First-principles data

hybrid DFT (HSE06) run on all-amorphous Al2O3-on-InGa3Zn2O8 stack, O atom (bonded to 3 Ga at 1.89 to 2.09 Å and 1 In at 2.41 Å; 2.3 Å from the defect's centre; 6.5 Å into the amorphous InGa3Zn2O8 from the interface) at an O vacancy (charge 0; 6.5 Å into the amorphous InGa3Zn2O8 from the interface) in a stack (remark: one small model of the interface) finished: intrinsic-atomic-orbital (IAO) charge of O (ground state) = -0.77 e
DD-r2SCAN run on monoclinic HfO2, N_O–N_O complex, at O sites with 3 Hf neighbors (average 2.08 Å) and 3 Hf neighbors (average 2.08 Å), spin moment 1 μB in the +3 charge state and 2 μB in the +2 charge state, with the +2 charge state in a metastable structure (remark: it has rearranged away from the named sites; such values missed their lab check) finished: emission width at 0 K (electron capture at charge +3) = 0.55 eV
DFT (r2SCAN) run on wurtzite GaN, N_i–N_i complex, charge 0, C1 symmetry, local vibrational mode: the 7th highest of 7 found about its light atoms, mostly of atoms other than the defect's N and N, in a phonon gap finished: share of the mode's kinetic energy (on an N 1.36 Å from the defect's N) = 0.40, share of the mode's kinetic energy (on a nearby Ga, the higher in share of 2 such) = 0.12, share of the mode's kinetic energy (on a Ga 1.89 Å from the defect's N) = 0.11, share of the mode's kinetic energy (on a nearby Ga, the lower in share of 2 such) = 0.10, share of the mode's kinetic energy (on a Ga 1.95 Å from the defect's N) = 0.02
hybrid DFT (HSE06) run on tausonite (SrTiO3), Re_Ti defect (remark: spin-orbit coupling matters here, and is left out; a less sure level; less sure for a partly filled d or f shell; the host's gap is unsure) finished: transition level above valence band (+3/+2) = 2.05 eV, transition level below conduction band (+3/+2) = 1.28 eV
HSEsol run on alpha-Al2O3, Zn_Al–F_O complex, lowest-energy structure taken separately for each charge (remark: not checked against measurements) finished: relaxation volume (charge 0) = 5.6 Å³, slope of the formation energy with tensile biaxial strain in the (001) plane (charge 0) = -158 meV/%, slope of the formation energy with tensile strain under uniaxial stress along [100] (charge 0, minimum over orientations) = -75 meV/%, slope of the formation energy with tensile strain under uniaxial stress along [100] (charge 0, maximum over orientations) = -42 meV/%
transition-state theory on HSE06-D3(BJ)//r2SCAN+rVV10 run on OH-covered a-SiO2 with 4.1 OH nm⁻², reaction O-H* + O-V(NMe2)3* → (O)2V(NMe2)2* + HNMe2 (later ligand exchange; following O-H* + V(NMe2)4 → O-V(NMe2)3* + HNMe2; the grafted V is bonded to one O of the surface), surface cell area 1.45 nm² (remark: r2SCAN+rVV10 missed its lab check on barriers; a higher saddle may lie on the way; one patch of a glass that a learned potential made; the products lie above the transition state) finished: log10 of the rate constant of crossing the barrier in s⁻¹ (100 °C) = 4.6, log10 of the rate constant of crossing the barrier in s⁻¹ (200 °C) = 6.3, log10 of the rate constant of crossing the barrier in s⁻¹ (300 °C) = 7.3, log10 of the rate constant of crossing the barrier in s⁻¹ (400 °C) = 8.1
optB86b-vdW on r2SCAN geometries run on W2C (#162), Be diffusion by exchange with a vacancy, on the W sublattice, in a pair with one W vacancy (remark: not checked against measurements) finished: solute-vacancy binding energy (positive if they attract) = 0.10 eV
optB86b-vdW run on bilayer of H-MoSTe (Te-Mo-S from the bottom) on H-MoSTe (S-Mo-Te from the bottom) sliding from AbA BaB to AbA CbC stacking, site order: bottom to top, uppercase = anion (remark: not checked against measurements; sensitive to the choice of valence shells) finished: interlayer binding energy (in AbA BaB stacking) = 26.66 meV/Å², sliding barrier (out of AbA BaB stacking) = 50.61 meV per unit cell, sliding barrier per area (out of AbA BaB stacking) = 5.242 meV/Å², sliding barrier (out of AbA CbC stacking) = 0.29 meV per unit cell, peak interlayer shear stress (out of AbA BaB stacking) = 928 MPa
ωB97M-V/C-PCM//B3LYP-D4 run on HF2⁻ attack on a Ge(SiH3)(OH)2-SiH3 cluster representing SiGe with Ge–Si bond rupture in aqueous medium, 6 additional explicit water molecules, 1 M etchant, associative mechanism (remark: this method missed its lab check; no saddle was found, so a constrained structure stands in for it) finished: Gibbs energy of the first transition state relative to the separated reactants (Ge-F forms, 25 °C) = 58.1 kJ/mol
r2SCAN+rVV10//rev-vdW-DF2 run on Rh(C2H4)2(acac) adsorbed on Rh(111) precovered with 5.7 NH per nm², 1.57 nm² cell, acac: acetylacetonate (remark: the same calculation in rev-vdW-DF2 missed its lab check on clean surfaces; the slab's lower magnetic state isn't used) finished: adsorption energy (negative if bound) = -1.39 eV
PBEsol ΔSCF on r2SCAN+rVV10 geometries run on hydroxylated (-111) surface of monoclinic ZrO2 with 4.5 bridging OH groups per nm², Si atom (bonded to H and 3 C) of intact adsorbed SiHMe3, adsorbed at an areal density of 0.75/nm² (remark: its lab check passed, but had no case like this) finished: core-level Si 2p3/2 binding energy (from the vacuum level of the adsorbate-free surface, calibrated to one measured line) = 105.41 eV
HSE06 on r2SCAN geometries run on amorphous Ga-Zn oxide (Ga:Zn = 5:1), Ga atom (bonded to 5 O; to 4 O without the defect; 2.29 Å from the defect) (the higher in coupling of 2 such) at interstitial H (charge -1; as a hydroxyl; nearest metals Ga at 2.3 Å, Ga at 2.3 Å, Zn at 3.0 Å, Ga at 3.0 Å and Ga at 3.1 Å) (remark: such values missed their lab check; a learned potential made the glass; the structure isn't a minimum in HSE06; metals trap two of the electrons) finished: quadrupole coupling C_Q of ⁷¹Ga = 19.4 MHz